Task: estimate the transition-state theory on r2SCAN+rVV10 result for H2O adsorbed on a full inhibitor layer of butylphosphonic acid (bound by BuPO3H2 → PC4H10O3* + ½ H2; 5.9 per nm²) on bare Mo(110) surface (1.54 nm² cell) (remark: this method missed its lab check on layers' densities and losses; includes a rearrangement of the surface).
Answer: Arrhenius E_des for intact molecular desorption at 250 °C 0.06 eV, log10 A (s⁻¹), molecular desorption, 250 °C 13.5, log10(k_des/s⁻¹) for molecular desorption at 150 °C 12.7, log10(k_des/s⁻¹) for molecular desorption at 250 °C 12.9, log10(k_des/s⁻¹) for molecular desorption at 350 °C 12.9 and log10(k_des/s⁻¹) for molecular desorption at 450 °C 13.0

Task: estimate the optB88-vdW on rev-vdW-DF2 geometries result for an ordered monolayer of the thiol C11H24S (R-SH → RS* + ½ H2, R = undecyl) on bare Cu(100) (4.51 molecules per nm², 2 per cell) (remark: not checked against measurements; without the metal adatoms that real thiolates bind).
Answer: ΔE_rxn per molecule (vs uncoated surface + gas, negative if favourable) -2.57 eV

Task: estimate the RPBE on rescaled r2SCAN geometries result for a free-standing 0.99 nm thick (110) film of CuAl2 (space group I4/mcm) (9 atomic layers, both faces Al-terminated and cut 1.35 Å above the next Al layer, with 4.9 O atoms/nm² adsorbed in an ordered layer on the top face, 300 K, current along [001]) (remark: not checked against measurements).
Answer: ballistic Landauer conductance per unit width at μ − E_F = -0.2 eV 7.21 G₀/nm, ballistic Landauer conductance per unit width at μ − E_F = -0.1 eV 7.28 G₀/nm, ballistic Landauer conductance per unit width at μ − E_F = +0.1 eV 7.04 G₀/nm and ballistic Landauer conductance per unit width at μ − E_F = +0.2 eV 6.12 G₀/nm

Q: What does RPBE on rescaled rev-vdW-DF2 geometries give for subsurface interstitial H under the Co/Si-terminated CoSi(100) surface (1.3 H atoms/nm², most stable site up to 2.15 Å deep) (remark: the same calculation in rev-vdW-DF2 missed its lab check on pure metals)?
A: The energy relative to adsorbed H is 0.85 eV.

Q: What does RPBE give for Si substituting for Al at the coincidence interface of Al3Sc(111) with Ti(0001) (one solute atom per 0.87 nm², matched at 1:4 surface cells, rotated by 0°, Ti strained by -1.6% and -1.6%) (remark: the same calculation in r2SCAN missed its lab check; an idealized interface, with no sites tried inside the Ti; a lower structure may exist; a lower, rearranged form isn't counted; the conductor would break within itself first)?
A: The change in ideal work of separation per segregant atom, Rice-Wang thermodynamic model, segregant on the Ti fracture surface (negative if embrittling) is 0.86 eV.

Task: estimate the r2SCAN-D4//PBE0-D3(BJ) result for the gas-phase reaction GeH2Me2 → GeHMe2 + H.
Answer: ΔH_diss(298 K) of the bond 345.4 kJ mol⁻¹

Task: estimate the LAK result for hexagonal tantalum disilicide (r2SCAN structure).
Answer: ρ₀λ product along a (constant mean free path approximation) 19.0 ×10⁻¹⁶ Ω m², (ρ₀λ)_c, constant mean free path 20.7 ×10⁻¹⁶ Ω m² and ratio λ/⟨σ⟩ of mean free path to direction-averaged conductivity (constant λ) 19.5 ×10⁻¹⁶ Ω m²

Task: estimate the ωB97X-D3(BJ) result for gaseous Al(NCO) (name: (isocyanato)aluminium).
Answer: ZPE 0.359 eV, ω_min (harmonic) 56 1/cm and highest harmonic frequency 2346 1/cm

Q: What does DFT (r2SCAN) give for a Va_Ir center in Al3Ir (space group P63/mmc) (remark: the lattice has imaginary phonons in one or more functionals)?
A: The point-defect relaxation volume from a 192-site supercell calculation is -8.0 Å3 and the shortest vacancy–Al distance is 2.01 Å.

Task: estimate the r2SCAN+rVV10 result for atomic F adsorbed on a free monolayer of h-BN (coverage 0.74 per nm²) (remark: the gap nearly closes, so it's sensitive to the cell and method).
Answer: q_ads (Bader, net) -0.83 e, adsorbate-induced shift of the vacuum level 0.45 eV and magnitude of the net Hirshfeld spin moment on the adsorbate 0.04 Bohr magnetons

Task: estimate the DFT (LDA) result for Pca2₁ HfO2 with 3.12% Mg on cation sites, compensated by vacancies on 1.56% of O sites ((111) film at -3% biaxial strain, one quasi-random Hf31MgO63 cell, uniform polarization reversal with oxygen crossing the cation planes, through Pbcm) (remark: the same calculation in r2SCAN+rVV10 missed its lab check; real films switch at far lower fields).
Answer: theoretical intrinsic coercivity from the steepest slope of the polarization-reversal path, forward 16.6 MV/cm and intrinsic E_c from the steepest slope of the path (backward) 17.0 MV/cm

Task: estimate the ωB97X-D3(BJ) result for gaseous C6F5⁻ (singlet, anion of: pentafluorophenyl radical).
Answer: minimum C-C bond length 1.369 Å, longest C–C bond 1.389 Å, shortest distance between bonded carbon and fluorine atoms 1.358 Å and longest C–F bond length 1.382 Å

Task: estimate the r2SCAN on r2SCAN+rVV10 geometries result for a C atom (in C2H6N; bonded to 3 H and N; one of 2 alike) of the adsorbed product of the step SiMe3(NMe2) → SiMe3* + NMe2* on bare anatase TiO2(101) (coverage 0.86 per nm²) (remark: the product may have lower forms).
Answer: atoms-in-molecules (AIM) charge on C in the ground state 0.38 e, Bader charge of C with the core hole (hole charge included) -0.78 e, Bader electrons gained by the adsorbate upon core-hole creation (overestimates the charge transfer) 0.26 and spread of the C 1s initial-state shifts across like atoms (highest minus lowest) 0.24 eV

Task: estimate the harmonic transition-state theory on optB88-vdW//rev-vdW-DF2 result for the reaction Ni(cyclo[CCHCHCHCH])* → Ni* + cyclo[CCHCHCHCH]* on Al/Ni-terminated NiAl(110) (remark: the same calculation in rev-vdW-DF2 missed its lab check on barriers; no saddle was found on the path).
Answer: log10 of the forward rate constant in s⁻¹ at 200 °C 3.7, log10 of the forward rate constant in s⁻¹ at 300 °C 5.5, log10 of the forward rate constant in s⁻¹ at 400 °C 6.8 and log10 k_b (s⁻¹ per site, unit coverages) at 300 °C 10.7

Q: What does HSE06 + Boltzmann transport with a constant relaxation time give for BaMg2Ge2 (space group I4/mmm) (r2SCAN structure) (remark: the same calculation in r2SCAN missed its lab check on Hall coefficients for a constant mean free path; the mean Hall coefficient's sign depends on the scattering that is assumed)?
A: The weak-field ordinary Hall coefficient at 295 K with the magnetic field along the a axis is 14.2 ×10⁻¹⁰ m³/C, the low-field ordinary Hall coefficient R_H at 295 K for B ∥ c is 10.9 ×10⁻¹⁰ m³/C and the direction-averaged initial slope dρ_H/dB of the ordinary Hall resistivity at 295 K (negative if electron-like) is 13.1 ×10⁻¹⁰ m³/C.

Q: What does scalar-relativistic r2SCAN give for a single gas-phase pair of neutral N and Sr atoms (lowest electronic state found, spin-unrestricted)?
A: The 2M_S at R = 1 Å is 1, the 2M_S at R = 1.1 Å is 1, the 2M_S at R = 1.2 Å is 1, the 2M_S at R = 1.3 Å is 1, the 2M_S at R = 1.4 Å is 1 and the 2M_S at R = 1.5 Å is 1.